Calculated properties

LDA (VWN) run on Ca₆N₂BiSb [Fm3̄m] (remark: doubtful: it includes the strain energy of another functional's geometry) finished: mixing enthalpy with respect to Pm3̄m Ca₃NBi and Pm3̄m Ca₃NSb = 0.715 meV/atom